First-principles data

| Crystal | Space group | System | Method | Remark | Result |
|---|---|---|---|---|---|
| uncovered (0001) face of cobalt | - | N atom (in C2H6N; bonded to 2 C, and to 2 Co of the surface) of the adsorbed product of the step Ti(NMe2)4 → Ti(NMe2)3* + NMe2*, θ = 1.19 nm⁻² | r2SCAN on r2SCAN+rVV10 geometries | the product may have lower forms | N Bader charge (ground state) -1.17 e; N Bader charge (core-hole state, incl. hole charge) -1.16 e; number of electrons gained by the adsorbate on core-hole formation from Bader analysis, which overestimates the charge transfer 0.67 |
| (0001)-oriented wurtzite-phase ZnO, surface-hydroxylated to 5.6 bridging OH groups/nm² | - | N atom (bonded to 2 C and Hf; one of 2 alike) of intact adsorbed HfCp(NMe2)3, θ = 0.92 nm⁻² | r2SCAN on r2SCAN+rVV10 geometries | the slab has an unscreened polarization field; partly dissociated, with a bond stretched by over 18%; a bond of the surface opens | N Bader charge (ground state) -1.28 e; N Bader charge (core-hole state, incl. hole charge) -1.20 e; number of electrons gained by the adsorbate on core-hole formation from Bader analysis, which overestimates the charge transfer 0.18 |
| clean Ge(100)-p(2×2) with buckled dimers | - | N atom (in C6H14N; bonded to 2 C, and to Ge of the surface) of the adsorbed product of the step SiH3(NiPr2) → SiH3* + NiPr2*, θ = 0.78 nm⁻² | r2SCAN on r2SCAN+rVV10 geometries | the product may have lower forms | N Bader charge (ground state) -1.25 e; N Bader charge (core-hole state, incl. hole charge) -1.19 e; number of electrons gained by the adsorbate on core-hole formation from Bader analysis, which overestimates the charge transfer 0.36 |
| gallium nitride | - | Ru interstitial, charge 0, atom: N with 1 Ru at 1.82 Å and 2 Ga at 1.85 to 1.92 Å, 1.8 Å from the defect | r2SCAN | the ground state's spin is unsure | net Bader charge on N in the ground state -1.29 e; Bader charge difference Δq of N (defective minus pristine crystal) 0.32 e |
| uncovered (111) face of palladium | - | N atom (in H6NSi3; bonded to 3 Si, and to Pd of the surface) of reacted trisilylamine (split into H6NSi3 (on Pd) and 3 × H (on Pd)), θ = 0.95 nm⁻² | r2SCAN on r2SCAN+rVV10 geometries | other products may be lower | N Bader charge (ground state) -2.14 e; N Bader charge (core-hole state, incl. hole charge) -1.73 e; number of electrons gained by the adsorbate on core-hole formation from Bader analysis, which overestimates the charge transfer 0.93 |
| aminated monoclinic HfO2(001), with 3.8 bridging NH2 and 3.8 bridging OH per nm² | - | surface N atom (bonded to H and 2 Hf, and to Cl of the adsorbate; level with the adsorbate-free surface's top heavy atom) beside reacted Cl2 (split into Cl (on Hf) and Cl (on N)), coverage 0.95 per nm² | r2SCAN on r2SCAN+rVV10 geometries | the surface is metastable, as it has a lower form; other products may be lower | N Bader charge (ground state) -1.04 e; N Bader charge (core-hole state, incl. hole charge) -1.00 e |
| AlN(10-10), with one NH2 on each top Al and one H on each top N | - | N atom (bonded to 2 C and Hf; accepting an H bond from N; one of 3 alike) of intact adsorbed Hf(NMe2)4, coverage 1.08 per nm² | r2SCAN on r2SCAN+rVV10 geometries | - | N Bader charge (ground state) -1.33 e; N Bader charge (core-hole state, incl. hole charge) -1.21 e; number of electrons gained by the adsorbate on core-hole formation from Bader analysis, which overestimates the charge transfer 0.10 |
| hexagonal boron nitride | - | H interstitial complexed with a Be substitutional on B, defect charge 0, lattice constants taken from experiment | r2SCAN | - | Bader charge of one N atom 1.0 Å from the defect center -2.02 e; average Bader charge of 2 N atoms 2.0 Å from the defect center -2.26 e; average Bader charge of 2 B atoms 2.2 Å from the defect center 2.22 e; average Bader charge of 2 B atoms 2.6 Å from the defect center 2.22 e; Bader charge of one N atom 2.7 Å from the defect center -2.22 e; Bader charge of one N atom 2.9 Å from the defect center -2.22 e |
| clean anatase-TiO2(101) slab | - | N atom (in C8H24N4Ta; bonded to 2 C and Ta, and to Ti of the surface; one of 3 alike) of the adsorbed product of the step Ta(NMe2)5 → Ta(NMe2)4* + NMe2*, θ = 0.86 nm⁻² | r2SCAN on r2SCAN+rVV10 geometries | the product may have lower forms | N Bader charge (ground state) -1.24 e; N Bader charge (core-hole state, incl. hole charge) -1.19 e; number of electrons gained by the adsorbate on core-hole formation from Bader analysis, which overestimates the charge transfer 0.31; initial-state N 1s CLS range over like atoms (max − min) 0.14 eV |
| α-cristobalite SiO2(101) with 4.9 Q³ silanols/nm² | - | N atom (in C4H12N2Sb; bonded to 2 C and Sb; one of 2 alike) of the adsorbed product of the step O-H* + Sb(NMe2)3 → O-Sb(NMe2)2* + HNMe2, θ = 0.61 nm⁻² | r2SCAN on r2SCAN+rVV10 geometries | the product may have lower forms; less sure, as electrons probably drifted into a level that the hole pulls down | N Bader charge (core-hole state, incl. hole charge) -1.20 e; number of electrons gained by the adsorbate on core-hole formation from Bader analysis, which overestimates the charge transfer 0.12 |
| bare monoclinic-phase ZrO2 (-111) substrate | - | N atom (bonded to 3 C, and to Zr of the surface) of intact adsorbed NMe3, θ = 0.75 nm⁻² | r2SCAN on r2SCAN+rVV10 geometries | - | N Bader charge (ground state) -1.16 e; N Bader charge (core-hole state, incl. hole charge) -1.15 e; number of electrons gained by the adsorbate on core-hole formation from Bader analysis, which overestimates the charge transfer 0.16 |
| vanadium aluminum carbide | P63/mmc | N trapped at a vacancy of C, nearest neighbors of N: 6 V | r2SCAN | - | QTAIM atomic charge q(N) -1.67 e; Bader atomic volume of nitrogen 9.4 Å3 |
| bare (100) face of TiN | - | surface N atom (bonded to 5 Ti, and to Si of the adsorbate; 0.1 Å above the adsorbate-free surface's top heavy atom) beside the adsorbed product of the step SiCl3* → SiCl2* + Cl* (earlier: Si2Cl6 dissociates at its bond to SiCl3; SiCl3 = trichlorosilyl), θ = 0.86 nm⁻² | r2SCAN on r2SCAN+rVV10 geometries | the program warned about the relaxation's electronic state; the product may have lower forms | N Bader charge (ground state) -2.00 e; N Bader charge (core-hole state, incl. hole charge) -1.62 e |
| clean α-Al2O3(0001) | - | N atom (bonded to 2 C and Si, and to Al of the surface; one of 2 alike) of intact adsorbed SiH2(NMe2)2, θ = 0.73 nm⁻² | r2SCAN on r2SCAN+rVV10 geometries | partly dissociated, with a bond stretched by over 18%; a bond of the surface opens | N Bader charge (ground state) -1.53 e; N Bader charge (core-hole state, incl. hole charge) -1.35 e; number of electrons gained by the adsorbate on core-hole formation from Bader analysis, which overestimates the charge transfer 0.14; initial-state N 1s CLS range over like atoms (max − min) 0.19 eV |
| hydroxylated hexagonal La2O3(0001) with a surface OH concentration of 10.0 × 10¹⁴ cm⁻² | - | N atom (in C9H24N3Zr; bonded to 2 C and Zr; accepting an H bond from O; one of 3 alike) of the adsorbed product of the step O-H* + Zr(NEtMe)4 → O-Zr(NEtMe)3* + HNEtMe, θ = 0.83 nm⁻² | r2SCAN on r2SCAN+rVV10 geometries | one of several forms of this termination; the surface is metastable, as it has a lower form; the product may have lower forms; a little less sure, as it converged slowly | N Bader charge (core-hole state, incl. hole charge) -1.22 e; number of electrons gained by the adsorbate on core-hole formation from Bader analysis, which overestimates the charge transfer 0.17 |
| uncovered (111) face of copper | - | N atom (bonded to 2 C and Zr; N-C 1.45 Å, N-Zr 2.08 Å) of intact adsorbed Zr(NMe2)4, θ = 0.67 nm⁻² | r2SCAN on r2SCAN+rVV10 geometries | the hole is probably overscreened in this small cell; a charge-transfer final state, so the main line may lie higher | N Bader charge (core-hole state, incl. hole charge) -1.19 e; number of electrons gained by the adsorbate on core-hole formation from Bader analysis, which overestimates the charge transfer 0.54 |